DFT results

OH-terminated amorphous HfO2 (6.7 OH nm⁻²), reaction HfCl4 → HfCl3* + Cl* at a full inhibitor layer of butylamine (bound by BuNH2 + OH* → C4H10N* + H2O; 4.2 per nm²), 1.19 nm² cell | ωB97M-V//r²SCAN+rVV10 (remark: not checked against measurements; one patch of a glass that a learned potential made; other bonds change too) | ΔE_rxn (separated reactants → adsorbed products) -2.37 eV
Mo(110) with a terrace Cl density of 3.6 per nm², etch step *MoO2Cl + *Cl → MoO2Cl2(g) (the Mo is an adatom, and takes Cl from the terrace), 1.12 nm² cell | RPBE//r²SCAN+rVV10 (remark: not checked against measurements) | energy of reaction with the products at infinite separation 3.08 eV | reaction energy with the products still adsorbed 0.50 eV | desorption energy of the product molecule 2.58 eV | reaction energy, final state the adsorbed product in its most stable form found 0.42 eV | E_des of the product from its lowest-energy adsorbed state found 2.66 eV
methylated amorphous SiO2 with 2.8 Si-CH3/nm² and 1.4 OH/nm² (model of SiOCH), reaction O-[C4H12NSi]* + Ru(EtCp)(dmpd) → O-Ru(EtCp)* + [C4H12NSi]dmpd (Ru(EtCp)(dmpd) = (2,4-dimethylpentadienyl)(ethylcyclopentadienyl)ruthenium) at a full inhibitor layer of bis(dimethylamino)dimethylsilane (bound by SiMe2(NMe2)2 + H* → SiC4H12N* + C2H7N; 0.7 per nm²), 1.45 nm² cell | rev-vdW-DF2//r²SCAN+rVV10 (remark: not checked against measurements; one patch of a glass that a learned potential made; the slab may have a lower form) | ΔE_rxn (separated reactants → adsorbed products) 0.92 eV | net reaction energy with reactants and products at infinite separation 2.77 eV
pristine W(110), reaction Ru(cymene)(chd) → RuC16H20* + H* + H* (in which further bonds part too; Ru(cymene)(chd) = (1,3-cyclohexadiene)(p-cymene)ruthenium), 1.13 nm² cell | r²SCAN+rVV10 (remark: not checked against measurements; other bonds change too) | energy change from isolated reactants to adsorbed products, surface annealed -7.26 eV
cyclo[CH2CH2CH2CH2CH2]_ads → cyclo[CH2CH2CH2CH2CH]_ads + H_ads at the Al/Co-terminated CoAl(110) surface | optB88-vdW//rev-vdW-DF2 (remark: not checked against measurements) | reaction energy relative to isolated adsorbed species, without coadsorbate interactions 0.14 eV
the reaction Ti(N(CH3)2)3(NH3)(Cp)* → Ti(N(CH3)2)2(NH3)(Cp)* + N(CH3)2* on N/Ti-terminated TiN(100) | r²SCAN+rVV10//rev-vdW-DF2 (remark: this method puts whole depositions too far uphill) | reaction energy relative to isolated adsorbed species, without coadsorbate interactions -0.36 eV
reaction Ir(Me-amd)* + H* → Ir* + HMe-amd* on Si-terminated IrSi(011) (axes b < a < c), HMe-amd: N,N'-dimethylacetamidine, Me-amd: N,N'-dimethylacetamidinate | rev-vdW-DF2 (remark: this method puts whole depositions too far uphill) | reaction energy relative to isolated adsorbed species, without coadsorbate interactions 0.59 eV
RhH(PF3)2* dissociation to Rh(PF3)2* + H* on Si-terminated RhSi(011), a MnP-type structure indexed with b < a < c | RPBE//rev-vdW-DF2 (remark: this method puts whole depositions too far uphill) | reaction energy relative to isolated adsorbed species, without coadsorbate interactions 0.12 eV